First-principles data

Ru3RhB6 [P-6m2] was studied in r2SCAN meta-GGA, where its net magnetic moment equals 0.00 μB per atom.
Within r2SCAN meta-GGA, LaOs3B2 [P6/mmm, hexagonal] is found to have a net magnetic moment of 0.00 μB per atom.
Within r²SCAN+rVV10, La2GeCl2 [C2/m, monoclinic] is found to have a net magnetic moment of 0.00 μB per atom.
magnesium hydroxide fluoride [Pmn21, orthorhombic] was studied in r2SCAN meta-GGA, where its net magnetic moment equals 0.00 μB per atom.
SrY2S2F4 [I4mm, tetragonal] was studied in optB86b-vdW, where its net magnetic moment equals 0.00 μB per atom.
PdIn2 [Fm-3m, cubic] was studied in r2SCAN meta-GGA, where its net magnetic moment equals 0.00 μB per atom.
ordered Na0.5Li0.5ScO2 [R-3m, rhombohedral] was studied in r2SCAN meta-GGA, where its net magnetic moment equals 0.00 μB per atom.
Within DFT (PBE), PdIn2Sn2 [P4bm, tetragonal] is found to have a net magnetic moment of 0.00 μB per atom.
Within r2SCAN meta-GGA, ThSnC3 [P-3m1, trigonal] is found to have a net magnetic moment of 0.00 μB per atom.
Th2Se5 [P42/nmc, tetragonal] was studied in rev-vdW-DF2, where its net magnetic moment equals 0.00 μB per atom.
cubic perovskite caesium calcium hydride was studied in r²SCAN+rVV10, where its net magnetic moment equals 0.00 μB per atom.
LuZnGe [P63/mmc] was studied in r2SCAN meta-GGA, where its net magnetic moment equals 0.00 μB per atom.
ScIn2Se2 [R-3m, rhombohedral] was studied in r²SCAN+rVV10, where its net magnetic moment equals 0.00 μB per atom.
Within r2SCAN meta-GGA, LaY [P4/mmm, tetragonal] is found to have a net magnetic moment of 0.00 μB per atom.
ordered In0.5Ga0.5S [C2/c, monoclinic] was studied in r²SCAN+rVV10, where its net magnetic moment equals 0.00 μB per atom.
NaBa2IO6 [Fm-3m] was studied in r²SCAN+rVV10, where its net magnetic moment equals 0.00 μB per atom.